α-ZrSi [Pnma] was studied in GGA-PBEsol, where its density of states within about 0.2 eV of the Fermi energy equals 0.269 states/eV per atom.